Simulation summary

At the r2SCAN+rVV10 level, the reaction SiHCl3(g) → SiHCl2* + Cl* (dissociative adsorption; SiHCl2 goes to the Ge atom and Cl to the Sn atom) at the two atoms of one dimer (bare Ge and bare Sn) on otherwise H-passivated Ge(001)-2×1 surface (2.56 nm² cell) shows a d(Si–Ge) at the TS (bond formed) of 2.73 Å, a d(Cl–Sn) at the TS (bond formed) of 2.72 Å, a TS bond length of the Si–Cl bond that is cleaved of 2.21 Å and a lower bound on the imaginary frequency of the transition state of 44 cm⁻¹.
According to r2SCAN+rVV10, the reaction GeH3SiH3(g) + H* → SiH3* + GeH4(g) (exchange with a surface group; the two bonds swap partners) at a surface Ge atom on H-terminated Ge(111) (1.25 nm² cell) has a d(Si–Ge) at the TS (bond formed) of 2.86 Å, a d(Ge–H) at the TS (bond formed) of 1.92 Å, a TS bond length of the Si–Ge bond that is cleaved of 2.75 Å, a TS bond length of the Ge–H bond that is cleaved of 2.20 Å and a lower bound on the imaginary frequency of the transition state of 970 cm⁻¹.